Calculated properties

compound	symmetry	method	result
Cs2RbNa15As6	P31m	PET-OMAD-S+D3(BJ) (machine-learned potential)	polycrystalline shear modulus in the Voigt-Reuss-Hill approximation 11.43 GPa; isotropic Young's modulus in the Voigt–Reuss–Hill (VRH) scheme 28.49 GPa; highest Γ-point phonon frequency of the simulation cell 234.8 cm⁻¹; excess enthalpy over a mechanical mixture of P3m1 RbNa5As2 and P3m1 CsNa5As2 2.032 meV/atom; Poisson's ratio (Hill) 0.246; longitudinal wave speed cL in a polycrystal 3.391 km s⁻¹
Ba2CaScTi2O9	P-3m1	SevenNet-0 (machine-learned potential)	polycrystalline shear modulus in the Voigt-Reuss-Hill approximation 70.86 GPa; isotropic Young's modulus in the Voigt–Reuss–Hill (VRH) scheme 182.5 GPa; c11 250.2 GPa; c12 94.68 GPa; c13 89.69 GPa; c33 241.3 GPa
InCu3O2	Cmce	GGA-PBEsol	polycrystalline shear modulus in the Voigt-Reuss-Hill approximation 6.46 GPa; isotropic Young's modulus in the Voigt–Reuss–Hill (VRH) scheme 18.68 GPa; Poisson's ratio (Hill) 0.446; longitudinal wave speed cL in a polycrystal 3.315 km s⁻¹; transverse sound velocity vt of the polycrystalline aggregate 1.036 km s⁻¹; Debye temperature from elastic constants 140.8 K
La2YSb2	P4/mbm	PET-OMAD-S (machine-learned potential)	polycrystalline shear modulus in the Voigt-Reuss-Hill approximation 23.73 GPa; isotropic Young's modulus in the Voigt–Reuss–Hill (VRH) scheme 62.32 GPa; c11 76.99 GPa; c12 42.74 GPa; c13 47.05 GPa; c33 72.50 GPa